r2SCAN+rVV10 predicts that K3LiU2Te6 [C2/m] has an avg. Bader charge (K) of 0.79 e, an avg. Bader charge (Li) of 0.91 e, an avg. Bader charge (U) of 1.78 e and an avg. Bader charge (Te) of -1.14 e.
r2SCAN+U gives BaCoTe2O8 [C2/m] a conduction-band effective mass of 0.55 m₀.